Computed values

DFT-LDA gives the (110) facet of CuNb2Ti in P4mm (9.2-Å-thick slab) (remark: doubtful: it includes the strain energy of another functional's geometry) a surface energy per unit area of 2.25 J m-2.
DFT-LDA gives the (100) surface of Ba2PbF6 in Immm (4.3 Å film) (remark: doubtful: it includes the strain energy of another functional's geometry) a surface energy per unit area of 0.56 J m-2.
SevenNet-0 (machine-learned potential) predicts that the (11-20) facet of CrKSeTe in R3m (7.9-Å-thick slab) has a surface energy per unit area of 0.31 J m-2.
SCAN+rVV10 gives the (010) facet of Al5Ir6Zr in Cmmm (12.5-Å-thick slab) (remark: doubtful: it includes the strain energy of another functional's geometry) a surface energy per unit area of 2.90 J m-2.